Simulation summary

HSE06 gives Be8Se7O in P3m1 (remark: doubtful: it includes the strain energy of another functional's geometry) an alloy formation enthalpy from the P63mc parent compounds BeO and BeSe of 142.5 meV atom⁻¹.